{"compound": "LaPd3Y", "space_group": "No. 63", "method": "r2SCAN", "lanthanum 5d density of states at the Fermi energy per eV per lanthanum atom": 0.75, "lanthanum 4f density of states at the Fermi energy per eV per lanthanum atom": 0.069, "yttrium 4d density of states at the Fermi energy per eV per yttrium atom": 0.63, "palladium 4d density of states at the Fermi energy per eV per palladium atom": 0.18}
{"compound": "GaScY", "space_group": "No. 62", "method": "r2SCAN", "yttrium 4d density of states at the Fermi energy per eV per yttrium atom": 0.63, "scandium 3d density of states at the Fermi energy per eV per scandium atom": 0.65, "gallium 4s density of states at the Fermi energy per eV per gallium atom": 0.008, "gallium 4p density of states at the Fermi energy per eV per gallium atom": 0.32}
{"compound": "AuBr5Ga", "space_group": "No. 15", "method": "r2SCAN+rVV10", "gold 5d density of states at the Fermi energy per eV per gold atom": 0.11, "gallium 4s density of states at the Fermi energy per eV per gallium atom": 0.00, "gallium 4p density of states at the Fermi energy per eV per gallium atom": 0.002, "bromine 4p density of states at the Fermi energy per eV per bromine atom": 0.045}
{"compound": "Ba12Pt2Au5", "space_group": "C2/m", "method": "r2SCAN", "barium 5d density of states at the Fermi energy per eV per barium atom": 0.83, "platinum 5d density of states at the Fermi energy per eV per platinum atom": 0.037, "gold 5d density of states at the Fermi energy per eV per gold atom": 0.024}
{"compound": "Au5PdZn2", "space_group": "No. 55", "method": "r2SCAN", "palladium 4d density of states at the Fermi energy per eV per palladium atom": 0.31, "gold 5d density of states at the Fermi energy per eV per gold atom": 0.12, "zinc 3d density of states at the Fermi energy per eV per zinc atom": 0.003}
{"compound": "ZrTa3N6", "space_group": "P21/m", "method": "r2SCAN", "zirconium 4d density of states at the Fermi energy per eV per zirconium atom": 0.15, "tantalum 5d density of states at the Fermi energy per eV per tantalum atom": 0.36, "nitrogen 2p density of states at the Fermi energy per eV per nitrogen atom": 0.056}
{"compound": "CuGa2Mg", "space_group": "No. 160", "method": "r2SCAN", "copper 3d density of states at the Fermi energy per eV per copper atom": 0.062, "gallium 4s density of states at the Fermi energy per eV per gallium atom": 0.069, "gallium 4p density of states at the Fermi energy per eV per gallium atom": 0.26}
{"compound": "ScNb2Pd9", "space_group": "P4/mmm", "method": "r2SCAN", "scandium 3d density of states at the Fermi energy per eV per scandium atom": 0.20, "niobium 4d density of states at the Fermi energy per eV per niobium atom": 2.33, "palladium 4d density of states at the Fermi energy per eV per palladium atom": 0.22}
{"compound": "AgGa4Ir", "space_group": "No. 65", "method": "r2SCAN", "iridium 5d density of states at the Fermi energy per eV per iridium atom": 0.22, "silver 4d density of states at the Fermi energy per eV per silver atom": 0.045, "gallium 4s density of states at the Fermi energy per eV per gallium atom": 0.037, "gallium 4p density of states at the Fermi energy per eV per gallium atom": 0.23}
{"compound": "Al2Pd5Ta", "space_group": "No. 139", "method": "r2SCAN", "tantalum 5d density of states at the Fermi energy per eV per tantalum atom": 1.33, "palladium 4d density of states at the Fermi energy per eV per palladium atom": 0.21, "aluminum 3p density of states at the Fermi energy per eV per aluminum atom": 0.32}
{"compound": "AgGa3Ge2La3", "space_group": "No. 189", "method": "r2SCAN", "germanium 4p density of states at the Fermi energy per eV per germanium atom": 0.35}
{"compound": "Y8CoAg2", "space_group": "Cm", "method": "r2SCAN", "yttrium 4d density of states at the Fermi energy per eV per yttrium atom": 0.82, "cobalt 3d density of states at the Fermi energy per eV per cobalt atom": 0.45, "silver 4d density of states at the Fermi energy per eV per silver atom": 0.059}
{"compound": "MnPd8Te2", "space_group": "No. 12", "method": "r2SCAN", "manganese 3d density of states at the Fermi energy per eV per manganese atom": 0.15, "palladium 4d density of states at the Fermi energy per eV per palladium atom": 0.30, "tellurium 5s density of states at the Fermi energy per eV per tellurium atom": 0.048, "tellurium 5p density of states at the Fermi energy per eV per tellurium atom": 0.46}
{"compound": "In5Te3", "space_group": "No. 63", "method": "r2SCAN+rVV10", "indium 5s density of states at the Fermi energy per eV per indium atom": 0.19, "indium 5p density of states at the Fermi energy per eV per indium atom": 0.094, "tellurium 5s density of states at the Fermi energy per eV per tellurium atom": 0.018, "tellurium 5p density of states at the Fermi energy per eV per tellurium atom": 0.34}
{"compound": "CuFSe", "space_group": "No. 31", "method": "r2SCAN", "copper 3d density of states at the Fermi energy per eV per copper atom": 0.33, "selenium 4p density of states at the Fermi energy per eV per selenium atom": 0.45, "fluorine 2p density of states at the Fermi energy per eV per fluorine atom": 0.061}
{"compound": "In3Te", "space_group": "No. 166", "method": "r2SCAN+rVV10", "indium 5s density of states at the Fermi energy per eV per indium atom": 0.093, "indium 5p density of states at the Fermi energy per eV per indium atom": 0.32, "tellurium 5s density of states at the Fermi energy per eV per tellurium atom": 0.036, "tellurium 5p density of states at the Fermi energy per eV per tellurium atom": 0.20}
{"compound": "NdPdSb", "space_group": "P63/mmc", "method": "r2SCAN", "neodymium 5d density of states at the Fermi energy per eV per neodymium atom": 0.70, "palladium 4d density of states at the Fermi energy per eV per palladium atom": 0.098, "antimony 5s density of states at the Fermi energy per eV per antimony atom": 0.006, "antimony 5p density of states at the Fermi energy per eV per antimony atom": 0.069}
{"compound": "CaPt2Zn2", "space_group": "I4/mmm", "method": "r2SCAN", "calcium 3d density of states at the Fermi energy per eV per calcium atom": 0.21, "platinum 5d density of states at the Fermi energy per eV per platinum atom": 0.17, "zinc 3d density of states at the Fermi energy per eV per zinc atom": 0.009}
{"compound": "Ag2GeHgSe4", "space_group": "No. 121", "method": "r2SCAN+rVV10", "silver 4d density of states at the Fermi energy per eV per silver atom": 0.003, "mercury 5d density of states at the Fermi energy per eV per mercury atom": 0.00, "germanium 4s density of states at the Fermi energy per eV per germanium atom": 0.00, "germanium 4p density of states at the Fermi energy per eV per germanium atom": 0.00, "selenium 4p density of states at the Fermi energy per eV per selenium atom": 0.005}
{"compound": "U2Ni2Sn", "space_group": "P4/mbm", "method": "r2SCAN", "uranium 6d density of states at the Fermi energy per eV per uranium atom": 0.46, "uranium 5f density of states at the Fermi energy per eV per uranium atom": 1.09, "nickel 3d density of states at the Fermi energy per eV per nickel atom": 0.22, "tin 5s density of states at the Fermi energy per eV per tin atom": 0.013, "tin 5p density of states at the Fermi energy per eV per tin atom": 0.17}
{"compound": "GaRh6V5", "space_group": "No. 71", "method": "r2SCAN", "vanadium 3d density of states at the Fermi energy per eV per vanadium atom": 0.63, "rhodium 4d density of states at the Fermi energy per eV per rhodium atom": 0.22, "gallium 4s density of states at the Fermi energy per eV per gallium atom": 0.034, "gallium 4p density of states at the Fermi energy per eV per gallium atom": 0.12}
{"compound": "Ta2Ni9Ga", "space_group": "P4/mmm", "method": "r2SCAN", "tantalum 5d density of states at the Fermi energy per eV per tantalum atom": 0.94, "nickel 3d density of states at the Fermi energy per eV per nickel atom": 0.38, "gallium 4s density of states at the Fermi energy per eV per gallium atom": 0.011, "gallium 4p density of states at the Fermi energy per eV per gallium atom": 0.49}
{"compound": "B2RhTa2", "space_group": "No. 127", "method": "r2SCAN", "tantalum 5d density of states at the Fermi energy per eV per tantalum atom": 0.75, "rhodium 4d density of states at the Fermi energy per eV per rhodium atom": 0.68, "boron 2p density of states at the Fermi energy per eV per boron atom": 0.085}
{"compound": "Nb8Ta3", "space_group": "No. 12", "method": "r2SCAN", "tantalum 5d density of states at the Fermi energy per eV per tantalum atom": 1.10, "niobium 4d density of states at the Fermi energy per eV per niobium atom": 1.18}
{"compound": "V12RhGa3", "space_group": "Pmmm", "method": "r2SCAN", "vanadium 3d density of states at the Fermi energy per eV per vanadium atom": 1.19, "rhodium 4d density of states at the Fermi energy per eV per rhodium atom": 0.25, "gallium 4s density of states at the Fermi energy per eV per gallium atom": 0.020, "gallium 4p density of states at the Fermi energy per eV per gallium atom": 0.20}
{"compound": "AgAuMg4Rh2", "space_group": "No. 166", "method": "r2SCAN", "rhodium 4d density of states at the Fermi energy per eV per rhodium atom": 0.65, "silver 4d density of states at the Fermi energy per eV per silver atom": 0.077, "gold 5d density of states at the Fermi energy per eV per gold atom": 0.097}
{"compound": "Ag4Au3", "space_group": "C2/m", "method": "r2SCAN", "silver 4d density of states at the Fermi energy per eV per silver atom": 0.038, "gold 5d density of states at the Fermi energy per eV per gold atom": 0.066}
{"compound": "BaMgSb2", "space_group": "No. 129", "method": "r2SCAN+rVV10", "barium 5d density of states at the Fermi energy per eV per barium atom": 0.19, "antimony 5s density of states at the Fermi energy per eV per antimony atom": 0.008, "antimony 5p density of states at the Fermi energy per eV per antimony atom": 0.15}
{"compound": "CaAgAs", "space_group": "P21/m", "method": "r2SCAN", "calcium 3d density of states at the Fermi energy per eV per calcium atom": 0.00, "silver 4d density of states at the Fermi energy per eV per silver atom": 0.001, "arsenic 4s density of states at the Fermi energy per eV per arsenic atom": 0.00, "arsenic 4p density of states at the Fermi energy per eV per arsenic atom": 0.003}
{"compound": "NiTi3Zn2", "space_group": "No. 123", "method": "r2SCAN", "titanium 3d density of states at the Fermi energy per eV per titanium atom": 0.56, "nickel 3d density of states at the Fermi energy per eV per nickel atom": 0.57, "zinc 3d density of states at the Fermi energy per eV per zinc atom": 0.006}
{"compound": "FeTi5Zn4", "space_group": "No. 123", "method": "r2SCAN", "titanium 3d density of states at the Fermi energy per eV per titanium atom": 0.57, "iron 3d density of states at the Fermi energy per eV per iron atom": 0.33, "zinc 3d density of states at the Fermi energy per eV per zinc atom": 0.008}
{"compound": "MgHfTi", "space_group": "Cmcm", "method": "r2SCAN", "hafnium 5d density of states at the Fermi energy per eV per hafnium atom": 0.66, "titanium 3d density of states at the Fermi energy per eV per titanium atom": 0.99}